Simulation summary

Compound & Symmetry & System & Theory & Remark & Result \\
\hline
bare amorphous Al2O3 & - & surface Al atom (bonded to 3 O, and to O of the adsorbate; 0.2 Å below the adsorbate-free surface's top heavy atom) beside intact adsorbed EtOH, coverage 0.90 per nm² & PBEsol ΔSCF on r²SCAN+rVV10 geometries & one small patch, and a learned potential made the glass; its calibration, in a metal, may not carry over; at best metastable, as a reacted form is lower & Al 2p3/2 binding energy (referenced to the vacuum level of the adsorbate-free surface, calibrated to one measured line) 79.35 eV \\
quartz (SiO$_{2}$) & No. 154 & C replacing O paired with Li in an interstitial position, M$_{tot}$ = 1 μ_B at q = +2, M$_{tot}$ = 2 μ_B at q = +1, metastable state at q = +1 & hybrid DFT (HSE06) & one charge is never the lowest (negative U); the pair isn't bound at some charges; such energies were too low in their lab check & vertical absorption energy for exciting an electron from the defect at charge +1 to the conduction band 6.01 eV; photon energy of vertical emission on hole capture at charge +1, if radiative 1.81 eV \\
gas-phase ligand-exchange reaction ScH$_{2}$Cl + BH$_{3}$ → ScH$_{3}$ + BH$_{2}$Cl & - & - & collision-limit rate theory on CCSD(T)//ωB97X-D3(BJ) & not checked against measurements; no saddle was found, and the real rate may be far lower; the pair may be trapped as a complex & upper bound on log10 k$_{HPL}$ at 100 °C (k in cm³/molecule/s) -28.8; upper bound on log10 k$_{HPL}$ at 200 °C (k in cm³/molecule/s) -24.6; upper bound on log10 k$_{HPL}$ at 300 °C (k in cm³/molecule/s) -21.9; upper bound on log10 k$_{HPL}$ at 400 °C (k in cm³/molecule/s) -20.0 \\
gas-phase silylation reaction Sn(CH$_{3}$)$_{4}$ + Si$_{2}$H$_{6}$ → Sn(SiH$_{3}$)(CH$_{3}$)$_{3}$ + SiH$_{3}$CH$_{3}$ & - & - & PBE0-D3(BJ)//ωB97X-D3(BJ) & not checked against measurements & enthalpy of activation at 298 K (singlet pathway, from separated reactants) 252.0 kJ/mol \\
4H-SiC & - & Mg replacing Si paired with N replacing C, 4H polytype, charge +1, spin 1, on the hexagonal site of C and the quasi-cubic site of Si, about Cs symmetry, nucleus: Mg with 1 N at 2.04 Å and 3 C at 2.13 to 2.14 Å, part of the defect, 2.13 Å from the atom with the most spin & hybrid DFT (HSE06) & the isotropic part lacks core polarization & A$_{iso}$(²⁵Mg) 11.5 MHz; ²⁵Mg axial hyperfine parameter b (A∥ = a + 2b) 1.80 MHz \\
isolated Au adatom on Nb(100) & - & - & RPBE & the same calculation in r2SCAN+rVV10 missed its lab check on barriers & E$_{a}$ for hopping along the fast-diffusion direction 0.442 eV \\
a-In–Ga–Zn–O with cation ratio In:Ga:Zn = 2:3:1 & - & H atom (of a hydroxyl; nearest O at 1.029 and 1.49 Å; its O has Ga at 1.84 Å (which has 4 O), In at 2.13 Å (6 O)) at interstitial H (charge -1; as a hydroxyl; nearest metals Ga at 2.1 Å, Ga at 2.3 Å, In at 2.4 Å, Zn at 2.7 Å and Zn at 3.2 Å) & LAK on r²SCAN geometries & such values missed their lab check, which had only other elements; a learned potential made the glass; the structure isn't a minimum in HSE06; metals trap two of the electrons, and in HSE06 such forms are almost never as stable as charge +1 & C_Q(²H) 0.126 MHz; quadrupolar asymmetry 0.32 \\
bare Pt(111) slab & - & C atom (bonded to 3 H and N; one of 4 alike) of intact adsorbed SiMe2(NMe2)2, at a coverage of 0.94/nm² & PBEsol ΔSCF on r²SCAN+rVV10 geometries & not checked against measurements & work-function-corrected C 1s BE shift (adsorbate-free surface Φ added) relative to C bonded to 3 H and N in gas-phase Me2Si(NMe2)2 0.11 eV \\
gas-phase protonolysis SiH$_{3}$N(CH$_{3}$)$_{2}$ + H$_{2}$O$_{2}$ → SiH$_{2}$(N(CH$_{3}$)$_{2}$)(OOH) + H$_{2}$ & - & - & transition-state theory with Eckart tunneling on ωB97M-V//ωB97X-D3(BJ) & this method missed its lab check on rates & log10 of the per-collision reaction probability at 100 °C in the high-pressure limit -22.9; log10 of the per-collision reaction probability at 200 °C in the high-pressure limit -19.3; log10 of the per-collision reaction probability at 300 °C in the high-pressure limit -16.8; log10 of the per-collision reaction probability at 400 °C in the high-pressure limit -15.1 \\
0.25 ML O(hcp)/Ru(0001)-(2×2) & - & C atom (bonded to 3 H and C; 2.6 Å above the adsorbate-free surface's top heavy atom; one of 2 alike) of intact adsorbed SiH2(NEt2)2, at a coverage of 0.57/nm² & r²SCAN ΔSCF on r²SCAN+rVV10 geometries & its lab check passed, but had no case like this; partly dissociated, with a bond stretched by over 18%; at best metastable, as a reacted form is lower; a bond of the surface opens & C 1s binding energy (referenced to the Fermi level, calibrated to one measured line) 284.44 eV \\
monoclinic HfO$_{2}$ & No. 14 & Si replacing Hf paired with Sr replacing Hf, charge -2, atom: Si with 4 O at 1.62 to 1.71 Å, part of the defect & HSE06 ΔSCF on r²SCAN geometries & such values missed their lab check; the frozen core may make Si's shifts 10 to 20% too large & Si 2p XPS chemical shift vs. Si on the Hf site (q = 0) -0.70 eV \\
gaseous La(NH2)3 & - & name: triamidolanthanum & binary-encounter-Bethe (BEB) theory on G0W0 levels//ωB97X-D3(BJ) & not checked against measurements & σ$_{max}$ (total electron-impact ionization) 15.7 Å²; electron energy at the ionization cross section maximum 70 eV \\
wurtzite GaN & P63mc & F on N's site next to In on Ga's site, charge +2 & DFT (r2SCAN) & - & mean QTAIM charge q(Ga) of 2 atoms 3.8 Å from the centre of the defect 1.62 e; mean QTAIM charge q(N) of 2 atoms 4.0 Å from the centre of the defect -1.60 e; mean QTAIM charge q(Ga) of 2 atoms 4.1 Å from the centre of the defect 1.61 e \\
the aqueous oxidation of the Ge-Ge bond of Ge(GeH3)3-GeH3 (a cluster model of germanium) by H2O2 with HF & - & 3 further explicit waters, etchant at 1 mol/L, its parts already together, one-step oxidation & ωB97M-V/SMD//B3LYP-D4 & this method missed its lab check & electronic energy of the entrance-channel complex relative to the separated-reactant asymptote -26.2 kJ/mol; ΔE$_{elec}$ of the product complex vs. separated reactants -378.4 kJ/mol \\
AlN & No. 186 & As substituting for N at a c-type threading screw dislocation (TSD), pure screw, b = [0001] along its own line, minimum-energy core found, single defect in a cell 10.0 Å long along the line & HSE06 on r²SCAN geometries & the same calculation in r2SCAN missed its lab check in Si; the core shifts or is rebuilt, so it depends on the defects' spacing & dislocation binding energy for a Fermi level 1.8 eV above the valence band maximum, positive if attractive 6.34 eV; dislocation binding energy for a Fermi level 3.94 eV above the valence band maximum, positive if attractive 5.27 eV \\
a single C adatom on bare NiSi(010), in the setting Pnma, whose b is the shortest axis & - & - & rev-vdW-DF2 & the same calculation in r2SCAN+rVV10 missed its lab check on barriers; probably depends on the cell's size; the thin slab distorts; the surface is metastable, as it has a lower form & E$_{a}$ for hopping along the fast-diffusion direction 1.091 eV \\